Q: What does PBEsol give for MoS2: monolayer MoS2 with 1 Mo and 3 Si added, structure d4c6d3?
A: The ΔE vs. initial structure is -1.61 eV.

Q: What does PBE give for ZrTe5 (space group Cmcm)?
A: The atomic volume is 37.3 A^3/atom.

Task: estimate the r2SCAN+rVV10 result for Ba₂ZnN₂ (space group I4/mmm, No. 139).
Answer: magnetization M 0.00 μB per atom

Task: estimate the r2SCAN result for RbBiSc2O6 (space group R-3).
Answer: mass density 4.37 g/cm3 and atomisation energy per atom 5.29 eV/atom

Q: What does PBEsol give for Si: silicon with 1 F and 2 Si added, structure 17980e?
A: The ΔE vs. initial structure is 0.56 eV.

Q: What does HSE06 give for ilmenite-type MgSnO₃?
A: The calculated smallest direct band-gap energy Eg,dir is 4.73 eV.

Q: What does r2SCAN give for IrGa₂ (space group Fm3̄m, No. 225)?
A: The magnetization M is 0.00 μB per atom.

Task: estimate the r2SCAN+rVV10 result for Na₂Ce₂RhAs₃ (space group P6₃/mmc, No. 194).
Answer: mass density 5.87 g/cm3, energy relative to competing phases 93 meV/atom and atomisation energy per atom 4.28 eV/atom